First-principles data

## cyclic adsorbate cyclo[C(C)CCHC(CC)CHCH] on a Ru(0001) slab
rev-vdW-DF2 results
shortest C-Ru distance (adsorbate C, surface Ru): 2.03 Å
r_max(C–C), adsorbate-internal bonds: 1.50 Å